Simulation summary

Compound; Symmetry; Functional; Result
TbPaMoO6; P4_2nm, No. 102; DFT (r2SCAN); "Pa local moment (4f moments not included) 0.08 Bohr magnetons; Mo local moment (4f moments not included) 1.04 Bohr magnetons"
Y8AuGe3Te4; R-3m, No. 166; r2SCAN+rVV10; "number of electrons in occupied 4p states per Ge atom 3.3; germanium 4p band centre (filled states only, Fermi level at zero) -1.67 eV; number of electrons in occupied 5s states per Te atom 1.6; tellurium 5s band centre (filled states only, Fermi level at zero) -12.11 eV; number of electrons in occupied 5p states per Te atom 4.6; tellurium 5p band centre (filled states only, Fermi level at zero) -3.75 eV"
Fe3Rh4Cu; R-3m, No. 166; DFT (r2SCAN); "volume magnetization μ_0M 1.51 T; spin polarization ratio at the Fermi level -45 %"
Tl3CuMn2Cl8; P-3m1, No. 164; r2SCAN+U+rVV10; effective mass of electrons 1.20 m0
VSbO2Cl; P2_1/m, No. 11; r2SCAN+U; "electron m* (∥ b) 0.43 m0; effective mass of electrons at an angle of 4° to the normal of the (100) plane 0.84 m0; m_e* (4° from [001]) 1.9 m0"
LiH2PO2; C2/m, No. 12; r2SCAN+rVV10; "hydrostatic pressure coefficient of the energy gap -57.0 meV/GPa; calculated band gap volume deformation potential 0.67 eV; bulk modulus (K) 11.8 GPa"
Cs2Ba2US6; C2/m, No. 12; r2SCAN+rVV10; formation energy -1.83 eV atom⁻¹
FeRhPtCu; F-43m; hybrid DFT (HSE06); calculated energy band gap 0.00 eV
Ta5Ga2Al; I4/mcm; DFT (r2SCAN); "V_zz(Ga) 5.44 ×10²¹ V/m²; Ga-site field-gradient asymmetry parameter 0.55; Ga quadrupolar coupling constant C_Q (absolute value) 22.5 MHz; Ga NQR frequency ν_NQR (highest line) 11.8 MHz; V_zz(Al) 0.55 ×10²¹ V/m²; Al-site field-gradient asymmetry parameter 0.00"
pyrite-type PdN2; Pa-3, No. 205; DFT (r2SCAN); "V_zz(N) -2.07 ×10²¹ V/m²; N-site field-gradient asymmetry parameter 0.00; N quadrupolar coupling constant C_Q (absolute value) 1.03 MHz; N NQR frequency ν_NQR (highest line) 0.769 MHz"
CsCuZn2Cl6; C2/c, No. 15; r2SCAN+rVV10; "electron DOS effective mass 0.50 m0; effective density of states in the conduction band at room temperature 8.8e+18 cm^-3; E_CB2 − E_CB1 1.08 eV; hole effective mass m_h* 27 m0; m_h* (DOS) 12 m0; N_v at room temperature 1.1e+21 cm^-3"
LaNiAuAl2; P4/nmm, No. 129; DFT (r2SCAN); "unscreened Drude plasma energy 4.20 eV; lowest of the three principal unscreened plasma energies 3.14 eV; ħω of the lowest plasmon 13.22 eV; −ε_1/ε_2 at 633 nm 0.29; solar absorptance α_s (opaque) 40 %; T_lum (film thickness 10 nm) 33 %"
Rb5OIBr2; Immm, No. 71; r2SCAN+rVV10 shifted to the HSE06 gap; "calculated optical absorption onset relative to E_g 0.82 eV; photon energy at which the direct absorption coefficient reaches 10 μm⁻¹ 5.57 eV; α at 589 nm (direct transitions only) 0.093 per μm; photovoltaic efficiency limit of a 0.5 μm film from direct optical transitions 6.1 %"
Y3Co2Ge7; Cmmm, No. 65; DFT (r2SCAN); "absorption cross section per particle volume (C_abs/V) for a small sphere immersed in water, 400 to 700 nm 12 μm²/μm³; absorption cross section per particle volume (C_abs/V) for a small sphere immersed in water, 700 to 1350 nm 5.3 μm²/μm³"
HfNbGe2Sb2; P4mm, No. 99; DFT (r2SCAN); "d_NN(Ge–Ge) 2.66 Å; shortest Nb–Ge bond length 2.77 Å; shortest Hf–Ge bond length 2.84 Å; shortest Nb–Sb bond length 2.90 Å; shortest Hf–Sb bond length 2.93 Å"
Ca6Mg5Zn; Cmmm, No. 65; DFT (r2SCAN); formation energy -0.09 eV atom⁻¹
GaNb2Te4; C2/m, No. 12; r2SCAN+rVV10; ρλ figure of merit along the worst transport axis 84.5 ×10⁻¹⁶ Ω m²
BaSe2O5; C2/c, No. 15; r2SCAN+rVV10; calculated minimum vertical gap between the valence and conduction bands 3.55 eV
La2Ir4Ga3Al; P-4m2, No. 115; DFT (r2SCAN); DOS at the Fermi level (SOC included) 0.43 per eV per atom
Rb2NaTiCl6; C2/m, No. 12; r2SCAN+U+rVV10 shifted to the HSE06 gap; "index of refraction at 28° to the a-axis for a wavelength of 589 nm 1.71; refractive index at 589 nm for light polarized along b 1.72; refractive index n for 589 nm light polarised at 29° to the c axis 1.73"
IrCu4Zn4; I4/mmm; DFT (r2SCAN); atomic volume 12.7 Å³/atom
BaAu2Ga; Pmmn, No. 59; DFT (r2SCAN); atomic volume 25.7 Å³/atom
BaV8O16; P-1, No. 2; r2SCAN+U shifted to the HSE06 gap; "refractive index extrapolated to infinite wavelength 2.61; high-frequency dielectric constant 6.82; 589 nm refractive index 2.21; birefringence in the long-wavelength limit 0.242; optical anisotropy Δn (589 nm) 0.372; photon energy at which the direct absorption coefficient reaches 1 μm⁻¹ 1.41 eV"
YAgS2; I4_1md, No. 109; DFT (r2SCAN); "shortest Ag–S bond length 2.72 Å; shortest Y–S bond length 2.72 Å"
Cs(NH3)OH; P2_1/c, No. 14; r2SCAN+rVV10; C46 -0.8 GPa
Ta2Co3Rh3; Pmmm, No. 47; DFT (r2SCAN); atomic volume 13.4 Å³/atom
Rb2PbPuS4; P2/m; r2SCAN+rVV10; formation energy -1.46 eV atom⁻¹
PbFe3(P2O7)2; P2_1/c, No. 14; r2SCAN+U; formation energy -2.25 eV atom⁻¹
Y3Ru2Au; P4/mmm, No. 123; DFT (r2SCAN); "shear modulus 41.1 GPa; E 109 GPa; Poisson ratio (ν) 0.33; crystallographic density D_x 8.90 g cm⁻³; bulk modulus (K) 108 GPa; elastic anisotropy (universal index) 0.44"
CuP2; C2/c, No. 15; DFT (r2SCAN); "unscreened Drude plasma energy 4.48 eV; lowest of the three principal unscreened plasma energies 2.91 eV; solar absorptance α_s (opaque) 53 %; T_lum (film thickness 10 nm) 29 %; hyperbolic window width 0.14 eV; mean imaginary dielectric constant ε₂ due to interband transitions at wavelengths of 800 to 2500 nm 12"
Y2IrGe; P21/m; DFT (r2SCAN); "imaginary part of the interband dielectric function at 0.5 eV 54; imaginary part of the interband dielectric function at 0.75 eV 35; imaginary part of the interband dielectric function at 1 eV 36; imaginary part of the interband dielectric function at 1.25 eV 32; imaginary part of the interband dielectric function at 1.5 eV 23; imaginary part of the interband dielectric function at 2 eV 15"
CaCo2Ga; P6_3/mmc, No. 194; DFT (r2SCAN); "imaginary part of the interband dielectric function at 3 eV 9.2; imaginary part of the interband dielectric function at 5 eV 4.6"